DFT results

crystal & method & interatomic distance of the former I–H bond in the product [Å] & BO_Mayer(I–H) of the broken bond in the product & product Ta-I bond length (bond formed by the reaction) [Å] & MBO(Ta–I) for the new bond in the product & product Ta-H bond length (bond formed by the reaction) [Å] & MBO(Ta–H) for the new bond in the product \\
\hline
gas-phase oxidative addition TaHCp2 + HI → TaH2Cp2I & ωB97X-D3(BJ) & 2.68 & 0.00 & 2.84 & 0.88 & 1.74 & 0.86 \\